Calculated properties

amorphous HfO2 with 6.7 OH per 100 Å² of surface, reaction Ru(tmm)(CO)3 → Ru(tmm)(CO)2* + CO (Ru(tmm)(CO)3 = tricarbonyl(trimethylenemethane)ruthenium) at a full inhibitor layer of butanethiol (bound by BuSH + OH* → C4H9S* + H2O; 3.3 per nm²), in-plane cell area 1.19 nm², pressure of the gas 10 Pa; transition-state theory on ωB97M-V//r2SCAN+rVV10 (remark: not checked against measurements; a structure isn't fully relaxed; from a constrained structure, not a true saddle; one patch of a glass that a learned potential made; with estimated vibrations); log10 of the rate constant of the reaction from the adsorbed state in s⁻¹ (250 °C) -23.0
GaInO4Zn in P2/m, Pt substituting for Ga, cation-ordered cell, M = 1 μB at charge +2, M = 0 μB at charge +1; HISS (remark: this method missed its lab check); transition level above valence band (+2/+1) 0.74 eV; transition level below conduction band (+2/+1) 3.30 eV
quartz (O2Si) in P3221, defect pair of a H interstitial and Al substituting for Si, charge +1, spin 1/2, about C1 symmetry, nucleus: O with 1 Si at 1.67 Å and 1 Al at 1.76 Å, with the most spin; r2SCAN on HSE06 geometries (remark: HSE06, which gave the structure, may spread the hole too far); quadrupole coupling eQVzz/h of ¹⁷O -5.86 MHz; net spin on the atom (in its Voronoi cell) 0.436 electrons
ferroelectric Pca2_1 ZrO2(111) film sandwiched between Ti(0001) electrodes under short-circuit conditions, 6 cation planes thick, hcp Ti strained to fit the film, single domain, polarization counted from cubic fluorite; r2SCAN+rVV10 (remark: this method missed its lab check; the electrode is strained by up to 7.4%; an electrode reconstructed; an interface reacted; includes any change in the interface's bonding); change in the electron barrier on polarization switching (pointing away from the electrode minus toward it) -0.10 eV; change in the electron barrier on polarization switching (pointing away from the electrode minus toward it, scaled to a thick film) -0.09 eV; effective screening length -0.013 Å
clean NiAl(110) surface, Al atom (bonded to 3 N, and to Ni of the surface) of intact adsorbed Al(NMe2)3, surface coverage 1.08 nm⁻²; PBEsol ΔSCF on r2SCAN+rVV10 geometries (remark: its lab check passed, but had no case like this); core-level Al 2p3/2 binding-energy shift (relative to the substrate's own line) 0.40 eV
isolated neutral Sc–Bi atom pair, head-on impact, CM-frame energies, lowest electronic state obtained; scalar-relativistic r2SCAN (remark: not checked against measurements); distance of closest approach (at 300 eV) 0.903 Å; distance of closest approach (at 1000 eV) 0.652 Å; distance of closest approach (at 3000 eV) 0.4612 Å
t-Hf0.5Zr0.5O2:Ba (P42/nmc) with 9.38% Ba on the cation sublattice and 4.69% charge-compensating V_O on the O sublattice, 0 GPa, Zr15Hf14Ba3O61 quasirandom supercell, single configuration; r2SCAN+rVV10 (remark: not checked against measurements; the tetragonal cell is distorted, and is tetragonal only on average); shortest edge of the pseudocubic cell 5.160 Å; middle edge of the pseudocubic cell 5.161 Å; longest edge of the pseudocubic cell 5.166 Å
bare Ru(0001), methoxo(methyl)bis(methylcyclopentadienyl)hafnium adsorbed on a full inhibitor layer of pyridine (bound by pyridine → pyridine*; 2.5 per nm²), 1.57 nm² cell; r2SCAN+rVV10 (remark: not checked against measurements); molecular adsorption energy (negative if bound) -0.92 eV
bare Rh(111) surface, reaction C5H5* + H* → CpH (ligand's removal by adsorbed hydrogen; following CpH → C5H5* + H*), surface supercell of 0.99 nm²; r2SCAN+rVV10 (remark: not checked against measurements; r2SCAN+rVV10's magnetism here may be an artefact); activation barrier 0.95 eV; reverse barrier (from the adsorbed products) 0.24 eV; overall barrier (largest rise from any state to a later one, desorption included) 3.32 eV
the gas-phase abstraction WCl5 + H → WCl4 + HCl; ωB97X-D3(BJ); W-Cl distance (reacting bond in the first reactant) 2.30 Å; W-Cl Mayer bond order (reacting bond in the first reactant) 1.10; Hirshfeld charge on the W in the first reactant 0.51 e
wurtzite AlN with 8.33% Be and 8.33% Zr on the cation sublattice, fully relaxed, single Al40Be4Zr4N48 SQS, single domain; r2SCAN (remark: not checked against measurements); piezoelectric constant e33 1.79 C/m²; piezoelectric constant e31 -0.63 C/m²; piezoelectric constant e15 -0.27 C/m²; piezoelectric constant e31,f of a clamped film -1.31 C/m²
gas-phase dissociative ionization e⁻ + HfMe(NMe2)2 → Hf(NMe2)2⁺ + CH3 + 2 e⁻; PBE0-D3(BJ)//ωB97X-D3(BJ) (remark: not checked against measurements); thermochemical threshold energy at 0 K 8.67 eV
Ge dangling bond back-bonded to three Ge atoms near the Al2O3/Ge(001) interface, 0.6 Å into the Ge from interface 2, the lower (001) face of Ge against Al2O3, total charge +1, reaction: Ge-H + H in a bond of the channel → bare Ge + H2; HISS (remark: one path at one site in one model; an end point may not be fully relaxed; more than one step, with one saddle converged; the path dips below its start; the reactants have a lower arrangement; not checked against measurements); forward barrier 0.90 eV
amorphous mixed oxide of indium, gallium and zinc in the atomic proportions 2:2:1, O atom (bonded to 2 In and 1 Ga; 3.27 Å from the defect) at interstitial H (charge +1; as a hydroxyl; nearest metals In at 2.4 Å, In at 2.6 Å, Ga at 2.7 Å, In at 3.1 Å and In at 3.3 Å); r2SCAN (remark: such values missed their lab check; a learned potential made the glass; includes a lasting rearrangement of the glass); quadrupole coupling C_Q of ¹⁷O 4.80 MHz; field-gradient asymmetry η 0.21
hydrogen-passivated (2×1) reconstruction of the germanium (001) surface, outside the reaction site, reaction GeH3* + H* → GeH2* + H2(g) (elimination from an adsorbed fragment; the group's H leaves with the other site's H) at neighbouring atoms of two dimers in one row (Ge-GeH3 and Ge-H), surface supercell of 2.56 nm²; r2SCAN+rVV10 (remark: not checked against measurements; no saddle was found); activation barrier 2.22 eV
HCOO(a) → CO2(a) + H(a) on the Cu(111) facet; r2SCAN+rVV10//rev-vdW-DF2 (remark: not checked against measurements); reaction energy (each species adsorbed separately) 0.37 eV
normal spinel Al2MgO4, N interstitial; r2SCAN; distance from the N atom to its nearest neighbour, Al (charge -3) 1.76 Å
polar orthorhombic (Pca21) ZrO2 with Y on 6.25% of the cation sites and compensating vacancies on 1.56% of the O sites, (001) film at 0% biaxial strain, one quasi-random Zr30Y2O63 cell, single domain, axis 1 the long one and 3 along the polarization as counted from fluorite; r2SCAN+rVV10; clamped-ion piezoelectric constant e33 0.61 C/m²; internal-strain part of the piezoelectric constant e33 -2.12 C/m²; clamped-ion elastic constant C33 416 GPa
tetragonal (P42/nmc) HfO2 with Fe on 18.8% of the cation sites and compensating vacancies on 4.69% of the O sites, stress-free, one quasi-random Hf26Fe6O61 cell; HSE06 (remark: the same calculation in r2SCAN+rVV10 missed its lab check; the tetragonal cell is distorted, and is tetragonal only on average); mean static permittivity (at fixed strain) 27.8; lowest principal static permittivity (at fixed strain) 21.1; middle principal static permittivity (at fixed strain) 25.5; highest principal static permittivity (at fixed strain) 36.8
H2* → 2 H* on CH2CHCH2-precovered Mo(110) (1.8 CH2CHCH2/nm²), A = 1.12 nm²; RPBE//rev-vdW-DF2; activation barrier from the adsorbed reactant 0.05 eV; reverse activation barrier from the separately adsorbed products 1.14 eV; energy of the transition state relative to the gas-phase reactant -0.12 eV; energy of the transition state less that on the clean surface, both relative to the gas 0.02 eV
(OH + H)/Si(100)-(2×1) (1 OH and 1 H per dimer, all OH on the same side of the row), reaction aniline → NHPh* + H* (by N-H scission, opening one of the surface's Si-Si bonds), in-plane cell area 1.18 nm², pressure of the gas 10 Pa; transition-state theory on r2SCAN+rVV10 (remark: this method missed its lab check on sticking probabilities; the saddle covers only part of the step); Arrhenius activation energy of the reaction from the adsorbed state (250 °C) 1.26 eV; log10 of the prefactor of the reaction from the adsorbed state in s⁻¹ (250 °C) 12.9; log10 of the rate constant of the reaction from the adsorbed state in s⁻¹ (250 °C) 0.7; log10 of the reverse rate constant in s⁻¹ (250 °C) -1.0; log10 of the forward rate per site in s⁻¹, ignoring the reverse reaction (250 °C) -6.3
zinc-blende BP in F-43m, Co substituting for B; DD-RSH-CAM (remark: this method missed its lab check); highest stable charge 1 e; lowest stable charge -1 e
ZB InP, P vacancy, charge +1, defect conc. 1E20 cm-3, w/o free-carrier scattering; PBEsol (partly with r2SCAN force constants) + T-matrix and Boltzmann transport (remark: the same calculation in r2SCAN missed its lab check on dopants that give free carriers; the defect's scattering is probably a little low; a lower structure may have been missed; this charge state may not be the stable one; rough, as an atom is too loosely held to be harmonic); lattice thermal conductivity at 300 K (free paths limited by boundaries to 20 nm) 3.03 W/(m K); lattice thermal conductivity at 300 K (free paths limited by boundaries to 100 nm) 5.02 W/(m K); lattice thermal conductivity at 300 K (free paths limited by boundaries to 1000 nm) 6.83 W/(m K)
adsorbate-free Pt(111) against model SiOCH (methylated a-SiO2, 2.8 Si-bound CH3 and 1.4 OH per square nanometre), initial uptake of tricarbonyl(2,3-dimethylbutadiene)ruthenium with no inhibitor, precursor partial pressure 10 Pa; transition-state theory on rev-vdW-DF2//r2SCAN+rVV10 (no better than guessing on published processes) (remark: this method missed its lab check on sticking probabilities; first steps on ideal surfaces, not a film's selectivity; one patch of a glass that a learned potential made; the slab may have a lower form; this approach missed its lab check on selectivity; uptake on Pt(111) may be too high; uptake on SiOCH may be too low); log10 of the uptake rate on Pt(111) over that on SiOCH (150 °C) 14.3
gas-phase DEA channel WCl(NH2) + e⁻ → WCl + NH2⁻; CCSD(T)//ωB97X-D3(BJ) (remark: not checked against measurements; a ground state's spin is unsure); thermochemical threshold energy at 0 K 3.46 eV
amorphous In-Ga-Zn oxide (In:Ga:Zn = 1:1:2), O atom (bonded to 1 Ga and 2 Zn; 2.89 Å from the defect) at interstitial H (charge +1; as a hydroxyl; nearest metals Ga at 2.4 Å, Zn at 2.5 Å, Ga at 3.2 Å, In at 3.3 Å and In at 3.6 Å); LAK on r2SCAN geometries (remark: such values missed their lab check; a learned potential made the glass); quadrupole coupling C_Q of ¹⁷O 4.31 MHz
NbNi3 in Pmmn, r2SCAN structure, axes a < c < b; r2SCAN + Boltzmann transport with a constant relaxation time (remark: this method missed its lab check on Hall coefficients for a constant mean free path; a component's sign depends on the scattering that is assumed; so anisotropic that a polycrystal's value can lie far from the mean); ordinary weak-field Hall coefficient at 295 K (negative if electron-like) (field along a) 7.72 ×10⁻¹⁰ m³/C; ordinary weak-field Hall coefficient at 295 K (negative if electron-like) (field along b) 5.05 ×10⁻¹⁰ m³/C; ordinary weak-field Hall coefficient at 295 K (negative if electron-like) (field along c) 2.53 ×10⁻¹⁰ m³/C; ordinary weak-field Hall coefficient at 295 K (negative if electron-like) (averaged over directions) 5.10 ×10⁻¹⁰ m³/C
single Na atom on freestanding 1H-MoSe2 monolayer with one Se vacancy in the top Se layer; HSE06+rVV10 on r2SCAN+rVV10 geometries (remark: the same calculation in r2SCAN+rVV10 missed its lab check); binding energy (at its deepest site, against the free atom, positive if bound) 2.50 eV; energy relative to the free atom (at the transition state for passing through) 3.05 eV; energy relative to an adatom on the pristine sheet (at its deepest site) -1.34 eV; energy relative to an adatom on the pristine sheet (at the transition state for passing through) 4.21 eV
the gas-phase reaction Bi(OEt)3 → BiH(OEt)2 + MeCHO; transition-state theory on r2SCAN-D4//PBE0-D3(BJ) (remark: not checked against measurements); log10 of the high-pressure rate constant in s⁻¹ (200 °C) -2.6; log10 of the high-pressure rate constant in s⁻¹ (300 °C) 0.1; log10 of the high-pressure rate constant in s⁻¹ (400 °C) 2.0
TiO2 in the rutile structure with Al on 1 of the Ti sites and Cl on 1 of the O sites in 16 formula units, minimum-energy configuration among those examined, no residual stress, sp. gr. Cm; LDA (remark: not checked against measurements; the rutile cell can't hold a distortion that may lower it); calculated band gap 1.91 eV
InAl7N8 in Cm, interstitial C, an ordered alloy; r2SCAN with HSE06 band edges (remark: a lower state may be missing; the host's gap may be too narrow); transition level above valence band (+2/+1) 1.92 eV; transition level below conduction band (+2/+1) 2.61 eV; transition level above valence band (+1/0) 2.75 eV; transition level below conduction band (+1/0) 1.78 eV; transition level above valence band (0/-1) 3.77 eV; transition level below conduction band (0/-1) 0.76 eV
gaseous CH2=CF, name: 1-fluorovinyl radical; PBE0-D3(BJ)//ωB97X-D3(BJ); adiabatic ionization energy 8.83 eV